crystal	case	functional	remark	width of a shear domain wall (Frenkel-Kontorova model) [nm]
parallel bilayer GaSe sliding from the AbbA BccB to the AbbA CaaC configuration	at +2% biaxial strain, sites lettered from the bottom, anions in capitals	optB86b-vdW	the same calculation in r2SCAN+rVV10 missed its lab check; sensitive to the choice of valence shells	3.91